Crystal & Symmetry & Case & Method & Theoretical largest energy gap near the Fermi level [eV] & Theoretical electronic gap between occupied and empty levels [eV] \\
\hline
trigonal ordered W$_{0.5}$Mo$_{0.5}$Se$_{1.5}$Te$_{0.5}$ & #156 & neutral vacant selenium site (VSe) (site 3 of 3), calculated in a cell of 24 atoms & DFT-HSE06 & 0.893 & 0.893 \\